- one-OH-one-H-per-dimer Si(100)-(2×1) with all OH on the same side of the row, etch step (*Si)2(*SiH)Si(OH) + H2O(g) + H2O(g) → (*Si)(*SiH)Si(OH)2 + *SiH + H2O(g) (H2O breaking the Si-Si back bond, with a second H2O as the proton's relay), periodic surface cell, 1.18 nm² in area: RPBE//r2SCAN+rVV10 (remark: r2SCAN+rVV10 missed its lab check on barriers; a higher saddle may lie on the way) activation barrier (from the adsorbed state) 2.02 eV, transition-state energy (relative to the separated reactants) 1.48 eV, reverse barrier (from the adsorbed products) 1.30 eV
- Ru(0001), with a quarter layer of O in hcp hollows (2×2), reaction MeOH → OMe* + H* (dissociative adsorption), 1.01 nm² cell: r2SCAN+rVV10 (remark: this method missed its lab check on barriers) activation barrier (from the adsorbed state) 0.74 eV, transition-state energy (relative to the separated reactants) -0.42 eV, reverse barrier 0.02 eV
- bare TiN(100), reaction [C2H5O]* + Ru(PhEt)(Et-chd) → [C2H5O]Ru(PhEt)* + Et-chd (Ru(PhEt)(Et-chd) = (1-ethyl-1,4-cyclohexadiene)(ethylbenzene)ruthenium) at a full inhibitor layer of ethanol (bound by EtOH → C2H5O* + ½ H2; 6.7 per nm²), less one molecule per cell,, 1.78 nm² cell: optB88-vdW//r2SCAN+rVV10 (remark: not checked against measurements; from a constrained structure, not a true saddle; its electronic state is in doubt) activation barrier (from the adsorbed state) 4.12 eV
- hydroxylated α-Al2O3(0001), with 15.3 bridging OH per nm², reaction O-H* + O-SiH2(NHtBu)* → (O)2SiH2* + tBuNH2 (later ligand exchange; following O-H* + SiH2(NHtBu)2 → O-SiH2(NHtBu)* + tBuNH2; the grafted Si is bonded to one O of the surface), 1.37 nm² cell: rev-vdW-DF2//r2SCAN+rVV10 (remark: r2SCAN+rVV10 missed its lab check on barriers; a higher saddle may lie on the way) activation barrier 0.79 eV